Computed values

At the r2SCAN+rVV10 level, the etch step (*Ge)2GeH2 → the surface without it + GeH2(g) (GeH2 leaving; once the site has reacted with 1 H2) on hydrogen-passivated Si0.5Ge0.5(100)-2×1 surface with a single H bonded to every dimer atom (1.22 nm² cell) (remark: one random arrangement of the alloy) shows a zero-point energy correction to ΔE_rxn, products separated of -0.17 eV.
At the r2SCAN+rVV10 level, the etch step (*Ge)2GeBr2 + HCl(g) → (*Ge)GeBr2Cl + *GeH (HCl breaking the Ge-Ge back bond; once the site has reacted with 1 Br2) on (111) surface of germanium with one Br atop every top-layer Ge atom (1.25 nm² cell) (remark: an adsorbed atom starts beneath the surface; includes the strain of a crowded layer; other bonds change too; the path was followed in a higher electronic state) shows a zero-point energy correction to the reaction energy, from separated reactants to product of 0.03 eV.
At the r2SCAN+rVV10 level, the ligand transfer Cl* + Hhfac → hfac* + HCl, which hands hfac to a top Hf atom (originally bonded to 4 O and 3 Cl) on chlorinated monoclinic HfO2(-111), with 9.2 Cl per nm² (1.31 nm² cell) (remark: a far lower form of the product probably exists; includes the strain of a crowded layer) shows a ZPE correction to the reaction energy (separated reactants → separated products) of -0.13 eV.
According to r2SCAN+rVV10, the reaction O-H* + Si2Cl6 + NMe3 → O-Si(SiCl3)Cl2* + NMe3·HCl (first ligand exchange; SiCl3 = trichlorosilyl) on (101) face of α-cristobalite (SiO2) bearing 4.9 single silanols (≡Si–OH) per square nanometre (1.63 nm² cell) (remark: other bonds change too) has a ZPE correction to the reaction energy from separated reactants to separated products of -0.02 eV.
According to r2SCAN+rVV10, the reaction SiH(NMe2)3 → SiH(NMe2)2* + NMe2* (dissociative adsorption) on bare Si(100)-p(2×2) with asymmetric dimers (1.18 nm² cell) (remark: other bonds change too) has a zero-point correction to the reaction energy from the separated reactants to the product of -0.03 eV.
At the r2SCAN+rVV10 level, the reaction Cl* + H* → HCl(g) (recombinative desorption) at two neighbouring top atoms (Al-Cl and Al-H) on otherwise hydrogen-covered AlN(0001) surface (H on three top atoms in four, 1.00 nm² cell) shows a zero-point vibrational energy (ZPVE) correction to the reaction energy for forming the separated products of -0.09 eV.
According to r2SCAN+rVV10, the etch step (*N)2(*NH)SiF + HF(g) + HF(g) → (*N)2SiF2 + *NH2 + HF(g) (HF breaking the Si-N back bond (to *NH), with a second HF as the proton's relay) on a-Si3N4 surface at coverages of 4.3 nm⁻² for NH2 and 4.3 nm⁻² for NH (at the Si that starts bonded to F at 1.61, N at 1.70, N at 1.78 and N at 1.82 Å, whose 1.70 Å bond breaks, 1.16 nm² cell) (remark: its edge-sharing tetrahedra may be unusually reactive; one patch of a glass that a learned potential made; one site of one small amorphous model; the path runs on past a lower adduct; the surface is metastable, as it has a lower form) has a ZPE correction to the reaction energy (separated reactants → separated products) of 0.11 eV.
At the r2SCAN+rVV10 level, the reaction SiH2Cl2(g) → SiH2Cl* + Cl* (dissociative adsorption; SiH2Cl goes to the Ge atom and Cl to the B atom) at the two atoms of one dimer (bare Ge and bare B) on otherwise H-covered Ge(001)-2×1 (2.56 nm² cell) (remark: its electronic state is in doubt) shows a zero-point energy correction to the reaction energy from the separated reactants to the product of 0.00 eV.